First-principles data

Ag$_2$BaHg$_2$O$_4$ (space group P4/nbm, #125) by r²SCAN → effective hole mass parallel to the ab plane 2.5 mₑ, m$_h$* (∥ c) 0.91 mₑ
chromium metaphosphate (space group P-6c2, #188) by r2SCAN+U → m$_h$* (∥ c) 6.3 mₑ